Task: estimate the r²SCAN+U+rVV10 result for monoclinic MgCr(CO3)2 (#5).
Answer: total magnetic moment per atom 0.0 μB per atom

Q: What does r²SCAN+rVV10 give for cubic RuTeS (#198)?
A: The total magnetic moment per atom is 0.0 μB per atom.

Task: estimate the r²SCAN+U+rVV10 result for triclinic MnWO4(SeO3) (#2).
Answer: total magnetic moment per atom 0.0 μB per atom

Task: estimate the vdW-DF3-opt2 result for TlSbSeS (P21/m).
Answer: total magnetic moment per atom 0.0 μB per atom

Task: estimate the r²SCAN+rVV10 result for LiSnAs (R-3m).
Answer: total magnetic moment per atom 0.0 μB per atom

Task: estimate the r²SCAN+U result for hexagonal LaTi3O6 (#193).
Answer: total magnetic moment per atom 0.0 μB per atom

Task: estimate the SCAN result for BaBe2N2 (I4/mcm).
Answer: total magnetic moment per atom 0.0 μB per atom

Q: What does r2SCAN meta-GGA give for hexagonal ZrOs3B2 (#191)?
A: The total magnetic moment per atom is 0.0 μB per atom.

Task: estimate the DFT (PBEsol) result for tetragonal VSi4C5 (#82).
Answer: total magnetic moment per atom 0.1 μB per atom

Q: What does r2SCAN meta-GGA give for hexagonal Co2AlGe (#187)?
A: The total magnetic moment per atom is 0.0 μB per atom.

Q: What does r2SCAN meta-GGA give for Sr2ZrSe4 (Pbca)?
A: The total magnetic moment per atom is 0.0 μB per atom.

Q: What does r2SCAN meta-GGA give for monoclinic Ga2IrO5 (#15) (remark: the magnetic order is undecided)?
A: The total magnetic moment per atom is 0.0 μB per atom.

Q: What does r2SCAN meta-GGA give for Zn3(PO4)2 (Cmce)?
A: The total magnetic moment per atom is 0.0 μB per atom.

Q: What does r2SCAN meta-GGA give for high-pressure rhombohedral KClO3?
A: The total magnetic moment per atom is 0.0 μB per atom.

Q: What does r2SCAN meta-GGA give for tetragonal MnNi2 (#141) (remark: the magnetic order is undecided)?
A: The total magnetic moment per atom is 1.6 μB per atom.

Q: What does r2SCAN meta-GGA give for monoclinic Ru2IrO5 (#12)?
A: The total magnetic moment per atom is 0.0 μB per atom.